Computed values

According to r2SCAN, GaB₃P₄ (Amm2, orthorhombic) has an average volume per atom of 14 Å³ per atom.

According to AM05, a neutral vacant silver site (VAg) in Pd₂AgCu₅ (I4/mmm, tetragonal) (32-atom cell, from the pure elements) (remark: doubtful: it includes the strain energy of another functional's geometry) has an E_form of 1.6 eV.

According to PBEsol, PdAu₃Al (C2/m, monoclinic) has a theoretical band gap Eg of 0.0 eV.

At the r2SCAN level, a neutral carbon self-interstitial (Cᵢ) in ordered Si₁.₅Ge₀.₅C (Pmn2₁, orthorhombic) (24-atom cell) shows a density of states within about 0.4 eV of the Fermi energy of 0.129 states/eV per atom.

According to r2SCAN, a neutral Zn vacancy (site 2 of 8) in MgCdZn8Te10 (P1) (40-atom cell, from the pure elements) has an E_form of 2.7 eV.

At the HSE06 level, a (001)-oriented surface of chromium tetraphosphide (C2/c, monoclinic) (5.3 Å film) (remark: doubtful: the cells may be in different spin or electronic states, so their differences needn't come from the stated change) shows a vacuum work function of 5.2 eV.

At the PBEsol level, indium replacing calcium (InCa) in a sheet of CaTlBr₃ (1 in 6) shows a theoretical gap between the highest occupied and lowest unoccupied levels of 0.152 eV.

According to LDA, a (11-20)-oriented surface of SrCoNi₂ (R-3m, rhombohedral) (4.0 Å film) has a density of states within about 0.2 eV of the Fermi energy of 1.719 states/eV per atom, a spin polarization P close to the Fermi level of -75.04 % and a largest local spin magnetic moment μ_spin of 1.709 μ_B.

At the HSE06 level, a film, in (110) orientation, of IrRh₄ (about 8 Å thick ({210} on the underlying cubic axes), with Pt for the outermost Rh) shows a theoretical band gap Eg of 0.0 eV.

According to PBEsol, a film, in (110) orientation, of HfAu₂Zn (about 9 Å thick) has an a-axis lattice constant of 4.594 Å, a b-axis length of 6.498 Å, an average nearest-neighbor distance of 2.761 Å and a distance between the outermost atomic planes of 7.244 Å.

At the SOGGA11 level, arsenic replacing silicon (AsSi) (next to 5 Ni, 2 Pd and 2 Pt) in PtPd₂Ni₅Si₄ (Pm, monoclinic) (1 in 8) shows a substitution energy E_sub of 0.5 eV.

According to r2SCAN, a (11-20)-oriented surface of CsScMnBr₆ (P312, trigonal) (13.6 Å film) has an ionization potential (IP) of 6.5 eV.